Pb₂Th₄La₂C in No. 139 by r2SCAN+rVV10 -> mass density 10.56 g cm⁻³, decomposition energy (negative if stable) 198 meV/atom, cohesive energy per atom 5.61 eV atom⁻¹, density of states at the Fermi level 1.17 per eV per atom
LuIrSe3 in Pnma by DFT (r2SCAN) -> net magnetization 0.00 μ_B/atom
WB₃P₅ in No. 186 by DFT (r2SCAN) -> bulk modulus B 164 GPa
TiNaSb in No. 129 by DFT (r2SCAN) -> calculated VBM–CBM gap 0.00 eV